Simulation summary

hexagonal Ba3(BO3)As [P63/mmc, No. 194]; Boltzmann equation in r²SCAN+rVV10; relative coherence contribution to the lattice thermal conductivity at 300 K (BTE, r2SCAN) 6.83 %; lattice thermal conductivity anisotropy ratio κ_max/κ_min at 300 K (BTE, r2SCAN) 1.37; 300 K lattice thermal conductivity (LTC) in the lowest-κ direction from r2SCAN Boltzmann transport calculations 1.53 W m⁻¹ K⁻¹; average relative linewidth ⟨Γ/ω⟩ at 300 K from the r2SCAN phonon Boltzmann equation 3.15 %; average lattice thermal conductivity at 300 K (r2SCAN+rVV10) 1.91 W m⁻¹ K⁻¹
orthorhombic CaMnO3(001) surface; r²SCAN+U+rVV10; specific surface energy 1.64 J m-2
orthorhombic Ti3C2N(010) surface [Immm, No. 71]; r²SCAN; specific surface energy 1.60 J m-2
orthorhombic calcium palladium germanide (CaPdGe) [Imm2, No. 44]; r²SCAN; mass per unit volume 6.12 g cm⁻³; energy relative to the most stable decomposition products -4 meV per atom; cohesive energy 4.19 eV per atom; DOS at the Fermi level 0.40 per eV per atom
ThRh3C [Pm-3m]; r²SCAN; cell volume per atom 15.3 Å³/atom
wurtzite LaN; Boltzmann equation in the hybrid HSE06; wave-like tunneling fraction of κL at 300 K from the Boltzmann transport equation with HSE06 0.23 %; κL,max/κL,min at 300 K (HSE06, BTE) 1.36; smallest eigenvalue of the HSE06 κl tensor at 300 K 33.9 W m⁻¹ K⁻¹; mean frequency-normalised phonon linewidth at 300 K from HSE06 Boltzmann transport 1.40 %; mean phonon thermal conductivity at 300 K from Boltzmann transport with the HSE06 hybrid functional 37.95 W m⁻¹ K⁻¹
orthorhombic cesium manganese telluride (Cs2MnTe2) [Ibam, No. 72]; r²SCAN; bulk modulus K 16 GPa
cubic gadolinium gallium oxide (Gd3GaO) [Pm-3m, No. 221]; r²SCAN; magnetization M 0.00 μ_B/atom